## orthorhombic KVO(AsO4) (#33)
r2SCAN+U shifted to the HSE06 gap results
static index of refraction (electronic only): 1.83
ε∞: 3.36
refractive index at 589 nm: 1.88
long-wavelength refractive-index anisotropy: 0.068
optical birefringence at 589 nm: 0.084
Abbe number: 20